Relaxed structures from a DFT study of Mn substituting for Si at the (101) twin boundary in C54 TiSi2

They can include metastable forms and reference structures, such as a clean host or a free molecule. Learned potentials proposed many of the starting structures, and made any amorphous part.

A periodic cell (MnSi111Ti56, net moment 3.5 μB), relaxed in r2SCAN with the first 20 atoms held:
168
Lattice="8.228 4.885 0 -8.228 4.885 0 0 0 28.9399" pbc="T T T"
Si 2.457 2.661 0
Ti -3.067 2.868 0
Si -0.41 2.869 0
Si -6.571 5.103 0
Si 1.657 5.103 0
Si -3.704 5.312 0
Ti -1.047 5.31 0
Si 4.524 5.312 0
Ti 7.181 5.31 0
Si 2.457 7.546 0
Ti -3.067 7.753 0
Si -0.41 7.754 0
Ti 1.037 1.695 1.979
Ti -5.151 4.137 1.979
Ti 3.077 4.137 1.979
Ti 1.037 6.58 1.979
Ti 1.037 1.695 26.961
Ti -5.151 4.137 26.961
Ti 3.077 4.137 26.961
Ti 1.037 6.58 26.961
Si 0.29 4.135 2.037
Si -4.404 6.577 2.037
Si 3.824 6.577 2.037
Si 0.29 9.02 2.037
Si -1.759 1.705 2.066
Si -2.354 4.147 2.066
Si 5.873 4.147 2.066
Si -1.76 6.59 2.066
Si -0.306 0.542 4.127
Si -3.808 2.983 4.127
Ti -1.03 2.981 4.126
Si 1.76 2.955 4.093
Si 4.419 2.983 4.126
Si -5.875 5.397 4.093
Ti -3.085 5.423 4.126
Si -0.306 5.426 4.127
Si 2.353 5.397 4.093
Ti 5.143 5.423 4.126
Si 1.76 7.839 4.093
Ti -1.03 7.867 4.127
Si -2.362 1.818 6.2
Si 0.31 1.806 6.194
Si -4.426 4.246 6.192
Ti 1.027 4.247 6.173
Si 3.803 4.247 6.192
Si -1.753 4.261 6.199
Si 6.476 4.261 6.199
Ti -5.141 6.688 6.171
Si -2.362 6.704 6.197
Si 0.311 6.691 6.194
Ti 3.086 6.686 6.173
Ti 1.027 9.131 6.171
Ti -1.028 0.65 8.283
Ti -3.088 3.083 8.283
Si -0.312 3.088 8.269
Si 2.361 3.08 8.257
Ti 5.138 3.089 8.276
Si -6.475 5.52 8.255
Si -3.803 5.527 8.261
Ti -1.027 5.529 8.279
Si 1.747 5.518 8.258
Si 4.421 5.528 8.267
Si -0.311 7.976 8.264
Si 2.361 7.959 8.256
Ti 1.032 1.92 10.327
Ti -5.141 4.349 10.329
Ti 3.087 4.345 10.349
Si 0.306 4.357 10.342
Si -4.417 6.789 10.334
Si -1.769 6.812 10.346
Ti 1.023 6.799 10.334
Si 3.808 6.786 10.341
Si 0.305 9.245 10.335
Si -1.76 1.933 10.373
Si -2.358 4.367 10.353
Si 5.868 4.371 10.361
Si -0.292 0.779 12.434
Si -3.813 3.184 12.437
Si 1.757 3.189 12.403
Si 4.429 3.159 12.44
Si -5.874 5.623 12.384
Ti -3.1 5.609 12.43
Si 2.341 5.624 12.404
Si -0.347 5.668 12.447
Ti -1.009 8.117 12.399
Si 1.761 8.068 12.402
Ti -1.049 3.211 12.502
Ti 5.152 5.625 12.495
Si 0.391 2.038 14.47
Ti 3.021 2.006 14.47
Si -2.441 2.213 14.47
Si 3.684 4.449 14.469
Ti -7.162 4.479 14.47
Si -4.495 4.476 14.47
Ti 1.042 4.479 14.47
Si 6.663 4.679 14.47
Si -1.697 4.751 14.47
Si 0.313 6.938 14.47
Ti 3.057 6.903 14.47
Mn -2.44 7.239 14.47
Ti -1.048 3.211 16.438
Ti 5.152 5.625 16.445
Si -0.292 0.779 16.506
Si -3.813 3.183 16.503
Si 1.757 3.189 16.537
Si 4.429 3.158 16.5
Ti -3.101 5.609 16.511
Si 2.341 5.624 16.536
Si -0.347 5.668 16.493
Ti -1.009 8.117 16.541
Si 1.76 8.068 16.538
Si -5.873 5.623 16.556
Si -1.759 1.932 18.566
Ti 1.032 1.921 18.612
Ti -5.14 4.349 18.611
Ti 3.088 4.345 18.591
Si -2.358 4.366 18.586
Si 0.306 4.357 18.598
Si 5.868 4.37 18.579
Si -4.417 6.79 18.605
Si -1.769 6.811 18.594
Ti 1.023 6.799 18.606
Si 3.808 6.786 18.598
Si 0.305 9.245 18.605
Ti -1.028 0.65 20.657
Ti -3.088 3.082 20.657
Si -0.311 3.088 20.671
Si 2.362 3.08 20.683
Ti 5.138 3.089 20.663
Si -6.475 5.52 20.684
Si -3.803 5.526 20.679
Ti -1.027 5.529 20.661
Si 1.747 5.518 20.681
Si 4.421 5.527 20.673
Si -0.311 7.975 20.676
Si 2.361 7.959 20.684
Si -2.362 1.818 22.74
Si 0.309 1.806 22.746
Si -4.426 4.247 22.747
Si 3.804 4.247 22.748
Si -1.753 4.26 22.741
Si 6.477 4.261 22.74
Si -2.363 6.703 22.743
Si 0.311 6.691 22.746
Ti 1.027 4.247 22.767
Ti -5.141 6.688 22.769
Ti 3.086 6.686 22.767
Ti 1.027 9.131 22.768
Si -0.306 0.541 24.813
Si -3.808 2.982 24.814
Ti -1.03 2.98 24.813
Si 1.76 2.955 24.847
Si 4.419 2.983 24.814
Si -5.875 5.398 24.847
Ti -3.085 5.422 24.814
Si -0.306 5.425 24.813
Si 2.354 5.397 24.848
Ti 5.144 5.423 24.814
Si 1.76 7.84 24.847
Ti -1.03 7.866 24.813
Si -1.759 1.705 26.874
Si -2.355 4.147 26.874
Si 0.29 4.135 26.903
Si 5.872 4.147 26.874
Si -4.404 6.578 26.904
Si -1.759 6.59 26.874
Si 3.823 6.578 26.903
Si 0.291 9.021 26.903

A periodic cell (MnSi111Ti56, net moment 3 μB), relaxed in r2SCAN with the first 20 atoms held:
168
Lattice="8.228 4.885 0 -8.228 4.885 0 0 0 28.9399" pbc="T T T"
Si 2.457 2.661 0
Ti -3.067 2.868 0
Si -0.41 2.869 0
Si -6.571 5.103 0
Si 1.657 5.103 0
Si -3.704 5.312 0
Ti -1.047 5.31 0
Si 4.524 5.312 0
Ti 7.181 5.31 0
Si 2.457 7.546 0
Ti -3.067 7.753 0
Si -0.41 7.754 0
Ti 1.037 1.695 1.979
Ti -5.151 4.137 1.979
Ti 3.077 4.137 1.979
Ti 1.037 6.58 1.979
Ti 1.037 1.695 26.961
Ti -5.151 4.137 26.961
Ti 3.077 4.137 26.961
Ti 1.037 6.58 26.961
Si 0.29 4.135 2.038
Si -4.403 6.578 2.039
Si 3.825 6.578 2.039
Si 0.29 9.02 2.039
Si -1.758 1.706 2.068
Si -2.355 4.149 2.068
Si 5.873 4.149 2.068
Si -1.758 6.591 2.068
Si -0.304 0.543 4.13
Si -3.807 2.986 4.129
Ti -1.029 2.983 4.131
Si 1.761 2.956 4.094
Si 4.42 2.986 4.129
Si -5.872 5.398 4.094
Ti -3.082 5.426 4.131
Si -0.304 5.428 4.13
Si 2.356 5.398 4.095
Ti 5.146 5.426 4.131
Si 1.761 7.84 4.095
Ti -1.029 7.868 4.13
Si -2.36 1.825 6.206
Si 0.313 1.808 6.197
Ti 1.031 4.248 6.174
Si 3.807 4.25 6.198
Si -4.421 4.25 6.198
Si -1.749 4.267 6.206
Si 6.479 4.267 6.205
Ti -5.139 6.69 6.174
Si -2.36 6.71 6.205
Si 0.313 6.693 6.198
Ti 3.089 6.691 6.175
Ti 1.031 9.133 6.175
Ti -1.025 0.653 8.291
Ti -3.084 3.095 8.292
Si -0.308 3.094 8.268
Si 2.367 3.076 8.26
Ti 5.145 3.096 8.292
Si -6.472 5.518 8.26
Si -3.799 5.537 8.269
Ti -1.024 5.539 8.292
Si 1.755 5.518 8.26
Si 4.428 5.536 8.273
Si -0.307 7.979 8.269
Si 2.367 7.961 8.262
Ti 1.036 1.918 10.331
Ti -5.134 4.357 10.337
Si 0.309 4.357 10.338
Ti 3.086 4.359 10.336
Si -4.414 6.801 10.339
Ti 1.036 6.802 10.333
Si 3.817 6.797 10.347
Si 0.311 9.243 10.335
Si -1.752 1.942 10.373
Si -2.346 4.385 10.372
Si 5.874 4.389 10.376
Si -1.753 6.835 10.375
Si -0.274 0.771 12.416
Si -3.814 3.205 12.45
Si 1.758 3.184 12.404
Si 4.407 3.209 12.435
Si -5.873 5.634 12.397
Si 2.359 5.63 12.4
Si -0.291 5.657 12.421
Si 1.769 8.07 12.393
Ti -1.03 3.209 12.481
Ti -3.08 5.648 12.48
Ti 5.164 5.645 12.507
Ti -1.033 8.1 12.491
Ti -7.181 4.466 14.437
Si -1.661 4.709 14.443
Si 0.385 2.03 14.5
Ti 3.061 2.021 14.469
Si -2.418 2.224 14.484
Si -4.536 4.471 14.485
Ti 1.042 4.483 14.457
Si 3.691 4.461 14.468
Si 6.627 4.711 14.513
Si 0.395 6.915 14.468
Ti 3.063 6.911 14.474
Si -2.465 7.131 14.462
Ti -1.062 3.271 16.419
Ti -3.076 5.642 16.449
Ti 5.066 5.64 16.442
Mn -0.378 0.759 16.516
Si -3.84 3.211 16.513
Si 1.692 3.161 16.52
Si 4.384 3.188 16.504
Si -5.984 5.626 16.54
Si -0.278 5.647 16.506
Si 2.334 5.627 16.535
Ti -1.062 8.015 16.466
Si 1.691 8.09 16.55
Si -1.716 1.899 18.498
Si 5.884 4.376 18.529
Ti 1.032 1.908 18.623
Si 0.285 4.345 18.595
Ti 3.074 4.349 18.598
Ti -5.144 4.351 18.604
Si -2.358 4.361 18.559
Si -4.431 6.789 18.591
Si -1.758 6.805 18.585
Ti 1.026 6.776 18.612
Si 3.811 6.792 18.591
Si 0.296 9.217 18.555
Ti -3.086 3.082 20.642
Ti 5.141 3.09 20.643
Si -0.306 7.973 20.65
Ti -1.042 0.644 20.65
Si -0.32 3.08 20.66
Si 2.361 3.06 20.677
Si -6.49 5.498 20.679
Si -3.806 5.527 20.668
Ti -1.03 5.525 20.657
Si 1.752 5.502 20.681
Si 4.415 5.527 20.665
Si 2.36 7.947 20.676
Si -2.368 1.816 22.734
Si 0.308 1.799 22.739
Si -4.429 4.244 22.742
Si 3.799 4.243 22.737
Si -1.755 4.258 22.735
Si 6.476 4.259 22.733
Si -2.365 6.703 22.731
Si 0.307 6.685 22.737
Ti 1.024 4.238 22.767
Ti -5.145 6.683 22.765
Ti 3.084 6.683 22.764
Ti 1.025 9.123 22.767
Si -0.309 0.539 24.808
Si -3.809 2.981 24.81
Ti -1.032 2.978 24.809
Si 1.758 2.95 24.845
Si 4.419 2.981 24.809
Si -5.876 5.393 24.846
Ti -3.085 5.42 24.808
Si -0.307 5.424 24.808
Si 2.353 5.393 24.844
Ti 5.142 5.42 24.81
Si 1.757 7.835 24.846
Ti -1.032 7.864 24.809
Si -1.758 1.704 26.872
Si -2.356 4.147 26.872
Si 0.289 4.135 26.901
Si 5.872 4.147 26.872
Si -4.404 6.577 26.901
Si -1.759 6.589 26.872
Si 3.823 6.577 26.902
Si 0.29 9.02 26.902

A periodic cell (MnSi111Ti56, net moment 3 μB), relaxed in r2SCAN with the first 20 atoms held:
168
Lattice="8.228 4.885 0 -8.228 4.885 0 0 0 28.9399" pbc="T T T"
Si 2.457 2.661 0
Ti -3.067 2.868 0
Si -0.41 2.869 0
Si -6.571 5.103 0
Si 1.657 5.103 0
Si -3.704 5.312 0
Ti -1.047 5.31 0
Si 4.524 5.312 0
Ti 7.181 5.31 0
Si 2.457 7.546 0
Ti -3.067 7.753 0
Si -0.41 7.754 0
Ti 1.037 1.695 1.979
Ti -5.151 4.137 1.979
Ti 3.077 4.137 1.979
Ti 1.037 6.58 1.979
Ti 1.037 1.695 26.961
Ti -5.151 4.137 26.961
Ti 3.077 4.137 26.961
Ti 1.037 6.58 26.961
Si 0.29 4.135 2.037
Si -4.404 6.577 2.037
Si 3.824 6.577 2.037
Si 0.29 9.02 2.037
Si -1.759 1.705 2.066
Si -2.355 4.148 2.066
Si 5.873 4.148 2.066
Si -1.759 6.59 2.066
Si -0.307 0.541 4.127
Si -3.808 2.984 4.127
Ti -1.03 2.981 4.127
Si 1.76 2.954 4.092
Si 4.42 2.983 4.126
Si -5.875 5.397 4.091
Ti -3.085 5.423 4.126
Si -0.306 5.426 4.126
Si 2.353 5.397 4.093
Ti 5.143 5.423 4.126
Si 1.76 7.839 4.092
Ti -1.029 7.865 4.127
Si -2.363 1.819 6.199
Si 0.313 1.805 6.193
Si -4.426 4.247 6.193
Ti 1.028 4.245 6.169
Si 3.803 4.247 6.193
Si -1.752 4.261 6.2
Si 6.476 4.261 6.197
Ti -5.14 6.687 6.169
Si -2.361 6.704 6.2
Si 0.311 6.689 6.194
Ti 3.087 6.688 6.172
Ti 1.027 9.13 6.169
Ti -1.027 0.641 8.278
Ti -3.091 3.09 8.28
Si -0.313 3.088 8.261
Si 2.365 3.073 8.253
Ti 5.141 3.088 8.285
Si -6.473 5.515 8.253
Si -3.804 5.532 8.268
Ti -1.028 5.533 8.281
Si 1.751 5.513 8.254
Si 4.426 5.529 8.266
Si -0.312 7.971 8.264
Si 2.361 7.958 8.258
Si -1.754 1.918 10.343
Ti 1.041 1.915 10.32
Ti 3.079 4.349 10.335
Ti -5.147 4.358 10.335
Si 0.307 4.353 10.331
Si -4.414 6.793 10.34
Ti 1.032 6.801 10.324
Si 3.806 6.796 10.337
Si 0.301 9.24 10.341
Si -2.354 4.376 10.361
Si 5.865 4.372 10.366
Si -1.761 6.82 10.367
Si -0.274 0.752 12.409
Si -3.82 3.198 12.433
Ti -1.055 3.208 12.395
Si 4.404 3.2 12.44
Si -5.896 5.637 12.425
Si 2.358 5.624 12.391
Si -0.275 5.65 12.424
Si 1.747 8.069 12.393
Si 1.702 3.158 12.453
Ti -3.067 5.63 12.499
Ti 5.157 5.643 12.488
Ti -1.046 8.081 12.487
Ti 3.096 2.026 14.47
Mn 0.278 2.072 14.471
Si -2.379 2.254 14.47
Ti -7.177 4.447 14.47
Si -4.536 4.46 14.47
Si 3.712 4.469 14.47
Si -1.561 4.623 14.47
Ti 1.081 4.551 14.47
Si 6.7 4.78 14.47
Si 0.393 6.929 14.47
Ti 3.07 6.907 14.47
Si -2.424 7.11 14.47
Ti -3.067 5.63 16.44
Si -0.274 0.75 16.531
Si -3.821 3.197 16.507
Ti -1.055 3.208 16.546
Si 1.701 3.157 16.487
Si 4.404 3.2 16.5
Si -5.895 5.637 16.515
Si -0.275 5.65 16.515
Si 2.358 5.624 16.548
Ti 5.156 5.643 16.451
Ti -1.046 8.08 16.453
Si 1.746 8.069 16.547
Si -1.754 1.916 18.597
Ti 1.041 1.915 18.62
Ti 3.079 4.348 18.605
Ti -5.147 4.358 18.605
Si -2.354 4.376 18.579
Si 0.307 4.354 18.609
Si 5.865 4.371 18.574
Si -4.414 6.793 18.6
Si -1.761 6.82 18.573
Ti 1.032 6.801 18.616
Si 3.806 6.796 18.603
Si 0.302 9.24 18.599
Ti -1.028 0.641 20.662
Ti -3.091 3.089 20.66
Si -0.313 3.088 20.679
Si 2.365 3.073 20.686
Ti 5.14 3.088 20.655
Si -6.474 5.515 20.687
Si -3.804 5.532 20.672
Ti -1.028 5.533 20.659
Si 1.751 5.513 20.686
Si 4.425 5.528 20.674
Si -0.313 7.97 20.675
Si 2.361 7.958 20.681
Si -2.363 1.818 22.741
Si 0.312 1.805 22.747
Si -4.426 4.247 22.747
Si 3.803 4.247 22.747
Si -1.752 4.26 22.74
Si 6.475 4.261 22.743
Si -2.362 6.704 22.74
Si 0.31 6.69 22.745
Ti 1.027 4.245 22.771
Ti -5.141 6.687 22.771
Ti 3.086 6.688 22.768
Ti 1.027 9.13 22.771
Si -0.307 0.541 24.814
Si -3.808 2.983 24.814
Ti -1.03 2.981 24.813
Si 1.76 2.954 24.848
Si 4.421 2.983 24.814
Si -5.875 5.397 24.849
Ti -3.085 5.423 24.814
Si -0.306 5.426 24.814
Si 2.353 5.397 24.848
Ti 5.143 5.423 24.814
Si 1.76 7.839 24.848
Ti -1.029 7.865 24.813
Si -1.759 1.705 26.874
Si -2.355 4.147 26.874
Si 0.29 4.136 26.903
Si 5.873 4.148 26.874
Si -4.404 6.578 26.903
Si -1.759 6.59 26.874
Si 3.824 6.578 26.903
Si 0.29 9.02 26.903

A periodic cell (MnSi111Ti56, net moment 3.3 μB), relaxed in r2SCAN with the first 20 atoms held:
168
Lattice="8.228 4.885 0 -8.228 4.885 0 0 0 28.9399" pbc="T T T"
Si 2.457 2.661 0
Ti -3.067 2.868 0
Si -0.41 2.869 0
Si -6.571 5.103 0
Si 1.657 5.103 0
Si -3.704 5.312 0
Ti -1.047 5.31 0
Si 4.524 5.312 0
Ti 7.181 5.31 0
Si 2.457 7.546 0
Ti -3.067 7.753 0
Si -0.41 7.754 0
Ti 1.037 1.695 1.979
Ti -5.151 4.137 1.979
Ti 3.077 4.137 1.979
Ti 1.037 6.58 1.979
Ti 1.037 1.695 26.961
Ti -5.151 4.137 26.961
Ti 3.077 4.137 26.961
Ti 1.037 6.58 26.961
Si 0.29 4.134 2.038
Si -4.405 6.576 2.038
Si 3.823 6.576 2.038
Si 0.291 9.019 2.038
Si -1.759 1.703 2.067
Si -2.355 4.146 2.067
Si 5.873 4.146 2.067
Si -1.759 6.589 2.067
Si -0.306 0.537 4.129
Si 1.76 2.947 4.093
Si -3.807 2.979 4.128
Ti -1.029 2.977 4.13
Si 4.422 2.978 4.128
Si -5.874 5.389 4.093
Ti -3.084 5.419 4.129
Si -0.306 5.422 4.13
Si 2.353 5.388 4.092
Ti 5.144 5.418 4.132
Si 1.762 7.832 4.093
Ti -1.028 7.861 4.13
Si -2.358 1.813 6.205
Si 0.315 1.795 6.199
Si -4.424 4.236 6.196
Ti 1.028 4.233 6.171
Si 3.804 4.234 6.198
Si -1.752 4.259 6.205
Si 6.481 4.255 6.206
Ti -5.139 6.677 6.17
Si -2.364 6.701 6.207
Si 0.313 6.68 6.199
Ti 3.092 6.672 6.164
Ti 1.025 9.121 6.168
Si 2.354 7.922 8.237
Ti -1.02 0.638 8.294
Si 2.373 3.049 8.263
Ti -3.091 3.078 8.289
Si -0.311 3.083 8.273
Ti 5.14 3.077 8.3
Si -6.465 5.492 8.256
Si -3.806 5.523 8.28
Ti -1.024 5.526 8.287
Si 1.756 5.491 8.254
Si 4.431 5.516 8.269
Si -0.309 7.966 8.276
Ti 1.021 1.921 10.318
Ti -5.129 4.286 10.279
Si 0.314 4.347 10.347
Ti 3.092 4.338 10.335
Ti 1.034 6.775 10.325
Si 3.808 6.758 10.34
Si -1.751 1.918 10.381
Si -2.348 4.364 10.365
Si 5.877 4.367 10.377
Si -4.456 6.741 10.399
Si -1.765 6.811 10.372
Si 0.353 9.227 10.364
Si -0.217 0.755 12.428
Si -3.85 3.218 12.417
Si 1.761 3.187 12.428
Mn -5.828 5.646 12.39
Si -0.276 5.643 12.43
Si 2.349 5.631 12.404
Si 1.764 8.083 12.379
Ti -1.045 3.199 12.49
Si 4.372 3.172 12.453
Ti -3.004 5.636 12.494
Ti 5.156 5.638 12.487
Ti -1.045 8.081 12.488
Si 0.457 2.029 14.434
Si -4.562 4.511 14.414
Ti 3.083 2.082 14.536
Si -2.456 2.238 14.465
Ti -7.19 4.459 14.488
Ti 1.048 4.486 14.486
Si 3.705 4.494 14.479
Si -1.653 4.675 14.482
Si 6.578 4.692 14.466
Si 0.421 6.913 14.464
Ti 3.072 6.92 14.476
Si -2.454 7.14 14.482
Si -0.286 0.778 16.501
Si -3.833 3.225 16.5
Ti -1.037 3.211 16.457
Si 4.403 3.228 16.531
Si 2.36 5.641 16.55
Ti -3.09 5.66 16.451
Si -0.291 5.658 16.512
Ti 5.154 5.664 16.459
Ti -1.029 8.101 16.457
Si 1.768 8.078 16.549
Si 1.75 3.201 16.556
Si -5.871 5.636 16.553
Ti 1.025 1.923 18.613
Si -1.758 1.953 18.572
Ti -5.143 4.366 18.613
Si -2.36 4.394 18.568
Si 0.303 4.365 18.606
Ti 3.084 4.369 18.616
Si 5.875 4.396 18.573
Si -4.424 6.81 18.611
Si -1.762 6.838 18.57
Ti 1.029 6.809 18.611
Si 3.813 6.81 18.601
Si 0.304 9.249 18.602
Ti -1.027 0.659 20.653
Ti -3.086 3.102 20.653
Si -0.311 3.1 20.675
Si 2.362 3.08 20.686
Ti 5.143 3.102 20.654
Si -6.476 5.522 20.684
Si -3.804 5.543 20.675
Ti -1.03 5.544 20.651
Si 1.751 5.524 20.684
Si 4.423 5.543 20.674
Si -0.31 7.985 20.673
Si 2.362 7.965 20.684
Si -2.363 1.829 22.738
Si 0.31 1.812 22.746
Si -4.425 4.254 22.746
Si -1.753 4.271 22.737
Si 3.804 4.255 22.746
Si 6.476 4.271 22.738
Si -2.362 6.714 22.738
Si 0.309 6.697 22.745
Ti 1.028 4.252 22.769
Ti -5.143 6.694 22.77
Ti 3.085 6.695 22.769
Ti 1.027 9.137 22.769
Si -0.305 0.546 24.813
Si -3.809 2.988 24.813
Ti -1.03 2.986 24.811
Si 1.76 2.958 24.848
Si 4.419 2.988 24.813
Si -5.874 5.401 24.848
Ti -3.084 5.428 24.811
Si -0.305 5.431 24.813
Si 2.354 5.401 24.848
Ti 5.144 5.428 24.812
Si 1.759 7.843 24.848
Ti -1.031 7.871 24.811
Si -1.759 1.707 26.873
Si -2.356 4.15 26.873
Si 0.289 4.136 26.902
Si 5.873 4.149 26.873
Si -4.404 6.578 26.902
Si -1.758 6.592 26.873
Si 3.825 6.578 26.903
Si 0.289 9.021 26.902

A periodic cell (MnSi111Ti56, net moment 3.6 μB), relaxed in r2SCAN with the first 20 atoms held:
168
Lattice="8.228 4.885 0 -8.228 4.885 0 0 0 28.9399" pbc="T T T"
Si 2.457 2.661 0
Ti -3.067 2.868 0
Si -0.41 2.869 0
Si -6.571 5.103 0
Si 1.657 5.103 0
Si -3.704 5.312 0
Ti -1.047 5.31 0
Si 4.524 5.312 0
Ti 7.181 5.31 0
Si 2.457 7.546 0
Ti -3.067 7.753 0
Si -0.41 7.754 0
Ti 1.037 1.695 1.979
Ti -5.151 4.137 1.979
Ti 3.077 4.137 1.979
Ti 1.037 6.58 1.979
Ti 1.037 1.695 26.961
Ti -5.151 4.137 26.961
Ti 3.077 4.137 26.961
Ti 1.037 6.58 26.961
Si 0.291 4.135 2.038
Si -4.405 6.577 2.039
Si 3.824 6.577 2.039
Si 0.291 9.02 2.038
Si -1.759 1.704 2.067
Si -2.355 4.146 2.066
Si 5.872 4.146 2.067
Si -1.757 6.589 2.067
Si -0.306 0.54 4.132
Si -3.808 2.981 4.129
Ti -1.029 2.979 4.128
Si 1.757 2.951 4.093
Si 4.421 2.981 4.131
Si -5.874 5.394 4.094
Ti -3.084 5.419 4.126
Si -0.308 5.424 4.13
Si 2.353 5.393 4.092
Ti 5.143 5.42 4.128
Si 1.76 7.837 4.097
Ti -1.03 7.864 4.13
Si -2.358 1.813 6.201
Si 0.308 1.802 6.202
Si -4.417 4.248 6.209
Ti 1.032 4.237 6.178
Si 3.797 4.242 6.204
Si -1.749 4.257 6.204
Si 6.478 4.256 6.205
Ti -5.155 6.686 6.172
Si -2.374 6.691 6.201
Si 0.313 6.687 6.199
Ti 3.087 6.682 6.165
Ti 1.032 9.132 6.179
Si 2.369 7.939 8.244
Ti -1.038 0.645 8.3
Si 2.412 3.034 8.33
Ti -3.082 3.076 8.284
Si -0.305 3.093 8.274
Ti 5.158 3.096 8.264
Si -6.459 5.514 8.294
Si -3.821 5.514 8.283
Ti -1.032 5.536 8.291
Si 1.75 5.497 8.262
Si 4.408 5.53 8.27
Si -0.31 7.973 8.278
Ti 0.97 1.914 10.343
Ti -5.165 4.289 10.325
Si 0.295 4.364 10.341
Ti 1.045 6.799 10.342
Si 3.833 6.798 10.345
Si 0.293 9.23 10.348
Si -1.771 1.944 10.379
Si -2.421 4.418 10.365
Ti 3.067 4.426 10.356
Si 5.812 4.356 10.398
Mn -4.402 6.795 10.385
Si -1.787 6.827 10.384
Si -0.279 0.76 12.434
Si -3.832 3.208 12.437
Si 1.783 3.193 12.377
Si 4.413 3.232 12.445
Si -0.287 5.647 12.432
Si -5.826 5.662 12.354
Si 2.366 5.65 12.426
Si 1.763 8.091 12.409
Ti -1.037 3.204 12.484
Ti 5.16 5.664 12.516
Ti -1.029 8.088 12.505
Ti -3.05 5.641 12.555
Si 0.403 2.031 14.474
Ti 3.058 2.029 14.485
Si -2.444 2.249 14.483
Ti -7.171 4.479 14.474
Si -4.523 4.472 14.473
Ti 1.053 4.468 14.473
Si 3.703 4.472 14.471
Si -1.638 4.675 14.485
Si 6.588 4.693 14.481
Si 0.417 6.915 14.478
Ti 3.071 6.918 14.488
Si -2.453 7.143 14.494
Si -0.288 0.767 16.513
Si -3.823 3.207 16.518
Ti -1.035 3.203 16.468
Si 1.754 3.192 16.547
Si 4.403 3.207 16.518
Ti -3.076 5.647 16.458
Si -0.291 5.649 16.515
Si 2.354 5.632 16.547
Ti 5.15 5.648 16.455
Ti -1.035 8.091 16.462
Si 1.76 8.078 16.545
Si -5.87 5.636 16.55
Si -1.76 1.942 18.575
Ti 1.03 1.917 18.611
Ti -5.144 4.359 18.61
Si -2.354 4.386 18.574
Si 0.306 4.357 18.609
Ti 3.084 4.358 18.609
Si 5.876 4.386 18.572
Si -4.418 6.798 18.607
Si -1.76 6.827 18.573
Ti 1.03 6.802 18.609
Si 3.809 6.799 18.606
Si 0.305 9.242 18.607
Ti -1.027 0.651 20.653
Ti -3.087 3.094 20.653
Si -0.311 3.092 20.676
Si 2.362 3.076 20.684
Ti 5.142 3.094 20.652
Si -6.475 5.518 20.684
Si -3.803 5.535 20.676
Ti -1.027 5.537 20.653
Si 1.752 5.519 20.683
Si 4.425 5.534 20.675
Si -0.311 7.977 20.674
Si 2.362 7.96 20.683
Si -2.362 1.824 22.737
Si 0.31 1.807 22.745
Si -4.424 4.249 22.746
Si 3.804 4.25 22.746
Si -1.752 4.266 22.737
Si 6.476 4.266 22.738
Si -2.362 6.709 22.737
Si 0.311 6.692 22.745
Ti 1.027 4.248 22.768
Ti -5.141 6.69 22.768
Ti 3.087 6.69 22.768
Ti 1.028 9.133 22.768
Si -0.305 0.543 24.813
Si -3.808 2.985 24.813
Ti -1.03 2.983 24.811
Si 1.76 2.956 24.847
Si 4.42 2.985 24.813
Si -5.874 5.399 24.847
Ti -3.084 5.425 24.811
Si -0.305 5.428 24.813
Si 2.354 5.398 24.847
Ti 5.144 5.425 24.811
Si 1.76 7.841 24.847
Ti -1.03 7.868 24.811
Si -1.758 1.706 26.873
Si -2.355 4.149 26.873
Si 0.29 4.136 26.902
Si 5.873 4.149 26.873
Si -4.404 6.578 26.902
Si -1.759 6.591 26.873
Si 3.824 6.578 26.902
Si 0.29 9.021 26.902
